compound & symmetry & theory & remark & result \\
\hline
L12 CoNi3 & Pm-3m & r2SCAN & - & shear modulus 92 GPa; Young's modulus 241 GPa \\
Ba3Gd4O9 & R32 & HSE06, on the structure from r2SCAN, of the electrons alone, at long wavelengths & - & birefringence in HSE06 0.013; refractive index in HSE06 1.944 \\
alpha-NdB3O6 & - & HSE06 & 4f levels left out & calculated least direct gap 7.45 eV \\
Be3GeS5 & C2221 & DD-r2SCANH with spin-orbit coupling & - & calculated band gap 3.71 eV \\
Tl2Ag2HgZn3As4Se12 & C2 & HSE06 & - & calculated band gap 1.79 eV \\
rhombohedral BaTiO3 & - & an optimally tuned hybrid (PBE-based) & - & tuned share of exact exchange at short range 21.1 %; spread of the Wannier function that it's tuned on 1.60 Å² \\
CaMo2O7 & P21 & HSE06 & - & formation energy -2.23 eV/atom \\
V5O6 & P-1 & r2SCAN+U & - & density 5.14 g/cm³; energy above competing phases -7 meV/atom \\
ordered Sn0.5Ge0.5S & Pmc21 & r2SCAN+rVV10 & - & density 4.68 g/cm³; energy above competing phases 20 meV/atom; cohesive energy 3.81 eV/atom \\
ordered PtHg0.25Zn0.75 & P4/mmm & phonons alone in PBEsol, at 300 K, with spin-orbit coupling & - & phonon-limited resistivity at 300 K, with spin-orbit coupling 4.60 μΩ cm; mean free path of electrons at 300 K, with spin-orbit coupling 28.1 nm \\
AgCuRh2O4 & P-3m1 & r2SCAN+U & - & density 7.77 g/cm³; energy above competing phases 64 meV/atom \\
BaTeF6 & P21/m & r2SCAN & - & density 5.06 g/cm³; energy above competing phases 24 meV/atom; cohesive energy 4.20 eV/atom \\